compound  space group  method  remark  result
P4₃2₁2 silica(100) on a P6₃/mmc molybdenum diselenide (0001) substrate  -  r²SCAN+rVV10  -  shortest nearest-neighbor distance across the interface 2.39 Å
ScFeGe  P-62m  r²SCAN  -  mean atomic volume 16.4 Å^3/atom
Al3Ir on amorphous HfO2  -  r²SCAN  a learned potential made the glass; this method failed a lab check: effective work function on HfO₂  effective work function 3.55 eV
Fm3̄m barium telluride (100) on a P4/nmm Ba₂OTe(001) substrate  -  r²SCAN+rVV10  -  W_sep 0.652 J/m²; shortest nearest-neighbor distance across the interface 3.50 Å; interface dipole barrier 0.493 eV
zinc(0001) contact to germanium selenide monolayer  -  r²SCAN+rVV10  -  unrelaxed work of adhesion 0.587 J/m²; interface distance d 3.00 Å; contact work function 4.25 eV; ΔE_vac on adding the sheet -0.0967 eV
Im-3m Ta(111) on Fm-3m Th(111)  -  r²SCAN+rVV10  -  W_sep 3.25 J/m²; shortest nearest-neighbor distance across the interface 2.77 Å; contact potential difference (CPD) 0.415 eV
zinc(0001) contact to zirconium diselenide monolayer  -  r²SCAN+rVV10 with HSE06 band edges  this method failed a lab check: a barrier's change between two contacts, against spectra  Φ_Bn 0.237 eV; Φ_Bp 0.806 eV
SrFI/cadmium iodide vdW heterojunction  -  r²SCAN+rVV10 with HSE06 band edges  this method failed a lab check: barrier for holes  valence band offset of CdI₂ with respect to SrFI 0.548 eV
I4/mmm Ca₄Sb₂O(001) on a P6₃mc gallium nitride (101̄0) substrate  -  r²SCAN+rVV10  -  W_sep 1.03 J/m²; shortest nearest-neighbor distance across the interface 2.33 Å; interface dipole barrier -0.643 eV
P6₃/mmc nickel arsenide (101̄0) on a Pbcn ditungsten carbide (010) substrate  -  r²SCAN+rVV10  -  W_sep 2.91 J/m²; shortest nearest-neighbor distance across the interface 1.94 Å
film of strontium(111) on calcium fluoride (110)  -  r²SCAN+rVV10 with HSE06 band edges  -  Φ_Bn 1.91 eV
Aea2 Si2CN4(100) on Pna21 BeSiN2(010)  -  r²SCAN+rVV10 with HSE06 band edges  -  valence band offset of Si₂CN₄ with respect to BeSiN₂ -0.482 eV; conduction band offset of Si₂CN₄ with respect to BeSiN₂ -1.22 eV